Within PBEsol, the band of the twist of NH2 bonded to Hf and Si (one mode per cell) at the reacting site after the step N-H* + HfCl4 → N-HfCl3* + HCl on (2×1)-reconstructed Si(100) surface with each dimer capped by one NH2 and one H and all NH2 on the same side of the row (1.2 nm² cell) (remark: the product may have lower forms) is found to have a harmonic frequency of 949 cm⁻¹.
The (N_O–Na_i) defect complex in α-quartz SiO2 [P3221, #154] (charge +1, C1 symmetry, local vibrational mode: the highest of 2, an asymmetric Si-N-Si stretch, in a phonon gap) was studied in r2SCAN (remark: its lab check passed, but had no case like this), where its harmonic vibrational frequency equals 1021 cm⁻¹, its harmonic vibrational frequency with the defect's ¹⁴N replaced by ¹⁵N equals 1014 cm⁻¹ and its ω_harm (¹⁶O → ¹⁸O at a nearby O) equals 1012 cm⁻¹.